Crystal	System	Theory	Remark	Log10 of the net rate per site in s⁻¹, ignoring competing reactions (250 °C)	Log10 of the net rate per site in s⁻¹, ignoring competing reactions (400 °C)	Log10 of the net rate per site in s⁻¹, ignoring competing reactions (550 °C)
OH-terminated amorphous HfO2 (6.7 OH nm⁻²)	reaction O-H* + MoO2Cl2 → O-MoO2Cl* + HCl at a full inhibitor layer of bis(dimethylamino)dimethylsilane (bound by SiMe2(NMe2)2 + H* → SiC4H12N* + C2H7N; 1.7 per nm²), less one molecule per cell,, 1.19 nm² surface unit cell, gas-phase pressure of 10 Pa	transition-state theory on rev-vdW-DF2//r²SCAN+rVV10	not checked against measurements; a lower path may exist; from a constrained structure, not a true saddle; includes a rearrangement of the surface; one patch of a glass that a learned potential made; the top may be a constrained point on the way into the layer; with estimated vibrations	3.5	2.6	2.0